DFT results

DFT (r2SCAN) gives Ag4Mn3O8 (#213) a volume of 12.2 Å³ per atom.

G₀W₀@r²SCAN gives HgBeTe2 (#122) (start: r²SCAN) a least direct gap by G0W0 from r2SCAN of 2.14 eV and an excess of the least direct gap over the band gap by G0W0 from r2SCAN of 0.00 eV.

hybrid DFT (HSE06) predicts that NaLiHgGeSe4 (I-4) has a computed band gap of 2.31 eV.

r²SCAN+rVV10 predicts that CaAgBiTe3 (#160) has a volume of 32.3 Å³ per atom.

DFT (r2SCAN) gives La3Al2I4 (#11) a density of 4.76 g/cm³, an energy above competing phases of 10 meV/atom, a cohesive energy of 3.98 eV/atom and a states at Fermi level of 0.27 per eV per atom.

perturbation theory (r²SCAN) gives MgAgAs-type LuNiSb an electronic permittivity, as AMSET was given it of 16.8.

Experimentally, TaSi2 (P6422) has a band gap of 0 eV (a metal, no gap). DFT (r2SCAN) predicts that C40 TaSi2 has a computed band gap of 0.00 eV.

Boltzmann transport with scattering in proportion to the density of states (r²SCAN's bands fitted to HSE06's, with spin-orbit coupling) predicts that Na2ZnPbSn4 (P1) (temperature: 600, bands: hse06, doping: 19) has a Seebeck coefficient with 10¹⁹ electrons per cm³ at 600 K, with scattering in proportion to the density of states of -215 μV/K and a Seebeck coefficient with 10¹⁹ holes per cm³ at 600 K, with scattering in proportion to the density of states of 250 μV/K.